{"compound": "NaBaAs", "space_group": "Pnma", "method": "r²SCAN+rVV10", "E_f [eV/atom]": -1.08}
{"compound": "LaLu3S4", "space_group": "I4/mmm", "method": "r2SCAN meta-GGA", "crystal density [g cm⁻³]": 7.85, "E_compound − E_competing phases [meV atom⁻¹]": 80, "energy of cohesion [eV/atom]": 5.68, "density of states at the Fermi energy [per eV per atom]": 0.44}
{"compound": "Na4NiO4 (sodium nickel oxide)", "space_group": "P4_2/nmc, #137", "method": "r2SCAN meta-GGA", "net magnetic moment μ [μB per atom]": 0.00}
{"compound": "InTaS2 (indium tantalum sulfide)", "space_group": "R3m, #160", "method": "r²SCAN+rVV10", "net magnetic moment μ [μB per atom]": 0.00}
{"compound": "zinc-blende Ge0.5Si0.5", "space_group": "F-43m, #216", "method": "GLLB-SC", "calculated Eg,dir − Eg (GLLB-SC) [eV]": 1.33}
{"compound": "HoNiSb2 (holmium nickel antimonide)", "space_group": "P4/nmm, #129", "method": "r2SCAN meta-GGA", "first-step O2 uptake by mass [%]": 3.4}
{"compound": "MgTi(BO3)2", "space_group": "R-3, #148", "method": "DFT (PBE)", "E_f [eV/atom]": -2.67}
{"compound": "Mn-Cu-Zn compound MnCu2Zn", "space_group": "Fm-3m, #225", "method": "r2SCAN meta-GGA", "bulk elastic modulus [GPa]": 124}
{"compound": "Sr-Au-Sn compound Sr3Au8Sn3", "space_group": "Immm, #71", "method": "r2SCAN meta-GGA", "crystal density [g cm⁻³]": 10.99, "E_compound − E_competing phases [meV atom⁻¹]": 55, "energy of cohesion [eV/atom]": 3.58, "density of states at the Fermi energy [per eV per atom]": 0.44}
{"compound": "MnCrGeO6", "space_group": "C2/m", "method": "r²SCAN+U", "crystal density [g cm⁻³]": 5.44}
{"compound": "TaMo2C2 (tantalum molybdenum carbide)", "space_group": "R-3m, #166", "method": "r2SCAN meta-GGA", "net magnetic moment μ [μB per atom]": 0.00}
{"compound": "CoMnFeTaO6", "space_group": "P1, #1", "method": "r2SCAN meta-GGA", "volume per atom [Å3/atom]": 10.8}
{"compound": "MoAs2P2", "space_group": "C2/c, #15", "method": "r2SCAN meta-GGA", "crystal density [g cm⁻³]": 5.68, "E_compound − E_competing phases [meV atom⁻¹]": 128, "energy of cohesion [eV/atom]": 3.84, "density of states at the Fermi energy [per eV per atom]": 0.05}
{"compound": "Sr2MnO4", "space_group": "I4/mmm", "method": "r²SCAN+U fit to orders", "magnon bandwidth from energy mapping [meV]": 33, "θCW (fit to energies of magnetic configurations) [K]": -259, "spin-wave velocity (total-energy mapping) [km/s]": 12.9, "mean-field Néel temperature T_N from energy mapping [K]": 197}
{"compound": "KYSiS4", "space_group": "P2_1, #4", "method": "HSEsol", "volume per atom [Å3/atom]": 24.2}
{"compound": "Cr3SeCl7", "space_group": "P3m1, #156", "system": "u: 7.0, double counting: following, kelvin: 600", "method": "PBEsol+DMFT at 600 K with U = 7 eV, paramagnetic", "Eg (DMFT, paramagnetic) [eV]": 1.7, "maximum persistent local moment μ_loc (one Cartesian component, paramagnetic DMFT) [μB]": 3.1, "largest single-axis instantaneous local moment from dynamical mean-field theory [μB]": 3.32}
{"compound": "GdNi2", "space_group": "Fd-3m", "method": "DFT (PBE)", "E_f [eV/atom]": -0.41}
{"compound": "IrO2F2", "space_group": "P2_1/c, #14", "method": "r2SCAN meta-GGA", "E_f [eV/atom]": -1.07}
{"compound": "Rb2CoGaS4 (rubidium cobalt gallium sulfide)", "space_group": "C2, #5", "method": "r2SCAN meta-GGA", "maximum magnetic moment on an individual atom [μB]": 2.54, "magnetic polarization J [T]": 0.00, "lowest energy among non-FM spin configurations, referenced to FM [meV per magnetic atom]": -10}
{"compound": "NaLi2AsO4", "space_group": "I-42m, #121", "method": "DD-r²SCANH with spin-orbit coupling", "calculated bandgap energy [eV]": 8.55}
{"compound": "Cs3GdI2Cl4", "space_group": "C2/c, #15", "method": "DFT (PBE)", "volume per atom [Å3/atom]": 49.4}
{"compound": "BaPtH6 (barium platinum hydride)", "space_group": "R-3m, #166", "method": "r2SCAN meta-GGA", "net Bader charge of hydrogen [e]": -0.30}
{"compound": "Lu2Cr3O12 (lutetium chromium oxide)", "space_group": "R32, #155", "method": "r²SCAN+U", "E_f [eV/atom]": -2.36}
{"compound": "Tl2MgBr4", "space_group": "Cmmm", "method": "r²SCAN+rVV10", "net magnetic moment μ [μB per atom]": 0.00}
{"compound": "Ba2CaAl3Si3 (barium calcium aluminum silicide)", "space_group": "P-62m, #189", "method": "r2SCAN meta-GGA", "crystal density [g cm⁻³]": 3.37, "E_compound − E_competing phases [meV atom⁻¹]": 31, "energy of cohesion [eV/atom]": 3.87, "density of states at the Fermi energy [per eV per atom]": 0.46}
{"compound": "MgTeO3 (magnesium tellurite)", "space_group": "P6_322, #182", "method": "r²SCAN+rVV10", "shear modulus μ [GPa]": 28, "tensile modulus [GPa]": 67}
{"compound": "Ti3Co2H10 (titanium cobalt hydride)", "space_group": "I4/mmm, #139", "method": "r2SCAN meta-GGA", "volume per atom [Å3/atom]": 6.5}
{"compound": "Li3Mg5PbSb3 (lithium magnesium lead antimonide)", "space_group": "R3m, #160", "method": "r²SCAN+rVV10", "net magnetic moment μ [μB per atom]": 0.00}
{"compound": "BaCu2Sn2", "space_group": "C2/m", "method": "r2SCAN meta-GGA", "crystal density [g cm⁻³]": 6.81, "E_compound − E_competing phases [meV atom⁻¹]": 34, "energy of cohesion [eV/atom]": 3.65, "density of states at the Fermi energy [per eV per atom]": 0.41}
{"compound": "GdPd2Bi", "space_group": "Fm-3m", "method": "r2SCAN meta-GGA", "crystal density [g cm⁻³]": 11.58, "E_compound − E_competing phases [meV atom⁻¹]": 110, "energy of cohesion [eV/atom]": 4.36, "density of states at the Fermi energy [per eV per atom]": 0.27}
{"compound": "AgBeBO3", "space_group": "P1, #1", "method": "r²SCAN+rVV10", "E_f [eV/atom]": -2.04}
{"compound": "ordered Ta0.5Nb0.5Ni2", "space_group": "P4/mmm, #123", "method": "r2SCAN meta-GGA", "E_f [eV/atom]": -0.27}